compound; symmetry; method; result
KAg3HfS4; P-43m; r2SCAN+rVV10; "electron density of states mass 0.34 m_e; effective density of conduction states at 300 K 5e+18 per cm³; distance to the next conduction band 1.27 eV; hole mass 0.90 m_e; hole density of states mass 2.2 m_e; effective density of valence states at 300 K 8.1e+19 per cm³"
C12H17NO7; C2; r2SCAN+rVV10; "electron density of states mass 6.6 m_e; effective density of conduction states at 300 K 4.3e+20 per cm³; distance to the next conduction band 0.01 eV; hole density of states mass 14 m_e; effective density of valence states at 300 K 1.3e+21 per cm³; distance to the next valence band 0.01 eV"